PBEsol run on (Ca, Hf)-codoped w-AlN with Ca on 16.7% and Hf on 16.7% of cation sites, (0001) film, equibiaxial strain +1%, one SQS realization, cell contents Al32Ca8Hf8N48 (remark: the same calculation in r2SCAN+rVV10 missed its lab check) finished: electronic dielectric constant in the basal plane = 5.43, high-frequency dielectric constant parallel to the c axis = 5.67
HSE06 run on wurtzite AlN with B on 4.17% of the cation sites and La on 4.17% of the cation sites, stress-free, one quasi-random Al44B2La2N48 cell (remark: the same calculation in r2SCAN+rVV10 missed its lab check) finished: electronic dielectric constant in the basal plane = 4.39, high-frequency dielectric constant parallel to the c axis = 4.52
PBEsol run on w-AlN, (0001)-oriented film, 0% biaxial strain (remark: the same calculation in r2SCAN+rVV10 missed its lab check) finished: electronic dielectric constant in the basal plane = 4.54, high-frequency dielectric constant parallel to the c axis = 4.77
LDA run on (Sr, Hf)-codoped w-GaN with Sr on 25% and Hf on 25% of cation sites, zero stress, one Ga24Sr12Hf12N48 special quasirandom structure (SQS) (remark: the same calculation in r2SCAN+rVV10 missed its lab check) finished: electronic dielectric constant in the basal plane = 6.57, high-frequency dielectric constant parallel to the c axis = 6.65
HSE06 run on Al0.75Sc0.25N (wurtzite), Y content 8.33% of cation sites, zero stress, one Al32Sc12Y4N48 special quasirandom structure (SQS) (remark: the same calculation in r2SCAN+rVV10 missed its lab check) finished: electronic dielectric constant in the basal plane = 4.79, high-frequency dielectric constant parallel to the c axis = 4.97
PBEsol run on AlN (wurtzite), Dy content 16.7% of cation sites, zero stress, one Al40Dy8N48 special quasirandom structure (SQS) (remark: the same calculation in r2SCAN+rVV10 missed its lab check) finished: electronic dielectric constant in the basal plane = 5.19, high-frequency dielectric constant parallel to the c axis = 5.36
r2SCAN+rVV10 run on w-AlN with 6.25% O on the anion sublattice and 2.08% compensating vacancies on the cation sublattice, epitaxial (0001) film, in-plane biaxial strain of -1%, Al47N45O3 supercell (remark: this method missed its lab check) finished: electronic dielectric constant in the basal plane = 4.07, high-frequency dielectric constant parallel to the c axis = 4.26
LDA run on wurtzite GaN with B on 16.7% of the cation sites, (0001) film at +1% biaxial strain, one quasi-random Ga40B8N48 cell (remark: the same calculation in r2SCAN+rVV10 missed its lab check) finished: electronic dielectric constant in the basal plane = 5.68, high-frequency dielectric constant parallel to the c axis = 5.79
LDA run on GaN (wurtzite), Sc content 41.7% of all cation sites, adjacent basal planes filled in turn by Sc, unstrained Ga28Sc20N48 supercell (remark: the same calculation in r2SCAN+rVV10 missed its lab check) finished: electronic dielectric constant in the basal plane = 6.35, high-frequency dielectric constant parallel to the c axis = 6.38
PBEsol run on (Zn, Zr)-codoped w-GaN with Zn on 16.7% and Zr on 16.7% of cation sites, (0001) film, equibiaxial strain +2%, one SQS realization, cell contents Ga32Zn8Zr8N48 (remark: the same calculation in r2SCAN+rVV10 missed its lab check) finished: electronic dielectric constant in the basal plane = 6.82, high-frequency dielectric constant parallel to the c axis = 6.98
r2SCAN+rVV10 run on wurtzite AlN with La on 8.33% of the cation sites, with the dopants filling adjacent basal planes in turn, stress-free, Al44La4N48 cell (remark: this method missed its lab check) finished: electronic dielectric constant in the basal plane = 4.79, high-frequency dielectric constant parallel to the c axis = 4.79
HSE06 run on wurtzite Al0.75Sc0.25N with Zn on 4.17% of the cation sites and O on 4.17% of the anion sites, stress-free, one quasi-random Al34Sc12Zn2N46O2 cell (remark: the same calculation in r2SCAN+rVV10 missed its lab check) finished: electronic dielectric constant in the basal plane = 4.59, high-frequency dielectric constant parallel to the c axis = 4.77